First-principles data

Within HSE06 hybrid DFT, F on O's site next to F on O's site in monoclinic HfO2 (space group P21/c) (charge -1, spin 1/2, on the O site with 3 Hf at a mean 2.08 Å and the O site with 3 Hf at a mean 2.08 Å, about C1 symmetry, nucleus: F with 2 Hf at 2.16 to 2.17 Å, 1 F at 2.28 Å and 2 O at 2.44 to 2.47 Å, part of the defect, 2.96 Å from the atom with the most spin) is found to have an atomic spin population (Voronoi partitioning) of 0.007 electrons and a p-projected spin magnetization within the atom's PAW sphere of 0.002 electrons.
Within PBE0-D3(BJ)//ωB97X-D3(BJ), the gas-phase dissociative ionization e⁻ + SiCl3(Me-amd) → SiCl3 + Me-amd⁺ (rearranged) + 2 e⁻ (Me-amd: N,N'-dimethylacetamidinato) (remark: not checked against measurements) is found to have a thermochemical threshold at 0 K of 12.39 eV.
Within transition-state theory on r2SCAN+rVV10 (no better than guessing on published processes), the initial uptake of HfCl4 with no inhibitor on bare Cu(111) versus amorphous SiO2 with 4.1 Si-CH3 per nm² (precursor gas at 10 Pa) (remark: this method missed its lab check on sticking probabilities; first steps on ideal surfaces, not a film's selectivity; one patch of a glass that a learned potential made; the limits are for a further step that takes 1 s or no time; the slab may have a lower form; this approach missed its lab check on selectivity) is found to have a lower limit of log10 of the uptake rate on Cu(111) over that on methylated SiO2 (150 °C) of 14.1, a lower limit of log10 of the uptake rate on Cu(111) over that on methylated SiO2 (250 °C) of 9.0, a lower limit of log10 of the uptake rate on Cu(111) over that on methylated SiO2 (350 °C) of 5.6, a upper limit of log10 of the uptake rate on Cu(111) over that on methylated SiO2 (150 °C) of 17.1, a upper limit of log10 of the uptake rate on Cu(111) over that on methylated SiO2 (250 °C) of 14.5 and a upper limit of log10 of the uptake rate on Cu(111) over that on methylated SiO2 (350 °C) of 12.8.
The initial uptake of tetrakis(dimethylamido)hafnium after the inhibitor (dimethylamino)trimethylsilane (100 Pa; a layer with a one-molecule gap in each cell wherever it stays) on TiSi2(001) (C54, bare) vs. HfO2 (amorphous, 6.7 OH/nm²) (precursor gas at 10 Pa) was studied in transition-state theory on rev-vdW-DF2//r2SCAN+rVV10 (no better than guessing on published processes) (remark: this method missed its lab check on sticking probabilities; first steps on ideal surfaces, not a film's selectivity; one patch of a glass that a learned potential made; the slab has a lower form; this approach missed its lab check on selectivity; uptake on HfO2 is rough; uptake on TiSi2(001) is rough), where its orders of magnitude in uptake-rate ratio, TiSi2(001) over HfO2, at 150 °C equals 3.1 and its orders of magnitude in uptake-rate ratio, TiSi2(001) over HfO2, at 250 °C equals 4.3.
the gas-phase dissociation C3F8 → i-C3F7 + F (parent molecule: octafluoropropane) was studied in PBE0-D3(BJ)//ωB97X-D3(BJ) (remark: not checked against measurements), where its 0 K bond dissociation energy equals 4.80 eV.
Within PBE0-D3(BJ)/SMD//B3LYP-D4, aqueous Si-O scission with HF as the etching species (Si(OSiH3)(OH)2-OSiH3 cluster for SiO2) (associative attack at 1 molar etchant, with 4 more water molecules included explicitly) (remark: this method missed its lab check) is found to have a largest free energy barrier at 25 °C measured from the reactants or any preceding minimum of 61.1 kJ/mol and a log10 of the per-bond transition state theory rate in s⁻¹ at 25 °C in 1 M etchant of 2.1.
a bilayer of α-In2Se3 (fourfold side down) on α-In2Se3 (fourfold side up) in AcBbA CbBaC stacking (sites lettered from the bottom, anions in capitals) was studied in HSE06 on r2SCAN+rVV10 geometries (remark: not checked against measurements), where its calculated E_gap equals 1.27 eV.
Ca-Zr co-doped wurtzite AlN with 12.5% Ca and 12.5% Zr on the cation sites (no applied stress, one SQS realization with cell contents Al36Ca6Zr6N48, uniformly poled (one domain)) was studied in HSE06 hybrid DFT (remark: the same calculation in r2SCAN+rVV10 missed its lab check), where its piezoelectric tensor component d33 equals 13.5 pm/V, its piezoelectric tensor component d31 equals -5.1 pm/V, its piezoelectric tensor component d15 equals -3.0 pm/V and its d33,f of a substrate-clamped film along the c axis equals 8.41 pm/V.